First-principles data

CdMg2Se4Zn [Cm, monoclinic], (010) face, film thickness 4.2 Å
functional: MACE-MPA-0 (machine-learned potential)
E_surf: 0.28 J m⁻²

Co2Hf3Si4 [C2/m], neutral Co vacancy, 27-atom cell, from the pure elements
functional: OFR2
remark: doubtful: it includes the strain energy of another functional's geometry
formation energy E_f: 1.44 eV

GaLiSe4Zn2 [I-42m, tetragonal]
functional: HSE
calculated widest DOS gap near the Fermi level EF: 2.758 eV
calculated energy of the lowest unoccupied state relative to the highest occupied state: 2.758 eV

Cu2MoTi5 [I4/mmm, tetragonal], Ti(Mo)×, calculated in a cell of 32 atoms
functional: r²SCAN
largest displacement magnitude among host-lattice atoms: 0.197 angstrom

LaN2OTa [Pmc21, orthorhombic], P(N) (6-fold site), 1 of 16 replaced
functional: r²SCAN
a: 4.056 angstrom
b-axis length: 5.774 angstrom
c-axis length: 5.908 angstrom
average distance from the dopant site to its 2 nearest neighbors: 2.356 angstrom
atomic volume change ΔΩ/Ω0: 3.738 %

N4NbTa2Zr [P-6m2, hexagonal]
functional: r²SCAN
formation energy: -1.41 eV per atom

AgAu3 [I4/mmm, tetragonal], (100) face, film thickness 4.1 Å
functional: GGA-PBEsol
E_surf: 1.22 J m⁻²

Br3Rh [C2/m, monoclinic], freestanding sheet, 2L
functional: r2SCAN+D3(BJ)
remark: doubtful
directionally averaged hole effective mass (harmonic mean): 1.658 mₑ